Calculated properties

| crystal | space group | system | experiment | theory | remark | result |
|---|---|---|---|---|---|---|
| rhombohedral cadmium indium sulfide (CdIn2S4) | R-3m, no. 166 | on the lattice of CdBi2S4 | unstrained CdIn2S4 (Fd-3m): hole mass 0.3 m_e; unstrained CdIn2S4 (phase not stated): smallest direct gap 2.65 eV (77 K, photovoltaic effect) | HSE06+D3 | - | computed direct band gap 1.761 eV; direction-averaged hole mass mh (harmonic mean) 1.252 mₑ |
| monoclinic In2Ag2STe3 | C2, no. 5 | at 6 GPa | - | r2SCAN+D3(BJ) | - | computed direct band gap 1.037 eV |
| trigonal Zn5BeTe6 | P3m1, no. 156 | - | - | DFT-LDA | - | computed direct band gap 1.272 eV |
| orthorhombic C2H4S2 | Pna2_1, no. 33 | +0.75% shear strain between [010] and [100] | - | PBEsol+D3(BJ) | doubtful: the cell may not be fully relaxed | computed direct band gap 2.175 eV |
| 1T-platinum(IV) sulfide | - | +1% biaxial strain in the (10-10) plane | - | GFN1-xTB (tight binding) | - | computed direct band gap 0.662 eV |
| SNF | P-421c | at 1 GPa | - | rev-vdW-DF2 | - | computed direct band gap 3.329 eV |
| SrZnF4 | Cmcm | - | - | HSE06 hybrid DFT | - | computed direct band gap 6.477 eV |
| PbSnS3 | Cmcm | - | PbSnS3 (orthorhombic, Pnma): band gap 1.05 eV | r2SCAN+SOC | - | computed direct band gap 1.249 eV |